First-principles data

## monoclinic ZrAl<sub>3</sub> (space group C2/m), substitutional tin impurity at the aluminum site (site 3 of 3), 1/24 substitution
DFT-r2SCAN results
remark: doubtful: it includes the strain energy of another functional's geometry
substitution energy E<sub>sub</sub>: 0.8 eV

## t-HfO<sub>2</sub> (100), 8.8-Å-thick slab
DFT-r2SCAN results
surface energy σ: 1.7 J m⁻²